formula, system, functional, remark, Wiberg bond order (WBO) of the gallium–arsenic bond to the leaving group, partial charge on the central Ga from IAO population analysis [e], q_IAO(leaving As) [e]
"3rd TS of Ga-As scission in GaAs wet etching (etchant H3PO4, water solvent, cluster model Ga(OH)2(H2O)-AsH2)", "6 further explicit waters, etchant at 1 mol/L, a path on which the metal first binds the new group; at this point: Ga-As breaks", ωB97M-V/SMD//B3LYP-D4, the vibrations don't confirm a saddle, 0.21, 1.31, 0.19
intermediate in the aqueous cleavage of the Ga-As bond of Ga(OH)2(H2O)-AsH2 (a cluster model of GaAs) by water, "no further explicit waters, etchant at 1 mol/L, hydrolysis; at this point: with the bond whole and no new group other than water on the metal", ωB97M-V/SMD//B3LYP-D4, -, 0.63, 1.22, 0.37
second transition state (TS2) in the mechanism by which HF cleaves the Ga–As bond of Ga(OH)2(H2O)-AsH2 (a cluster representing GaAs) in water, "3 further explicit waters, etchant at 1 mol/L, a path on which the metal first binds the new group; at this point: H transfer", ωB97M-V/SMD//B3LYP-D4, -, 0.80, 1.19, 0.13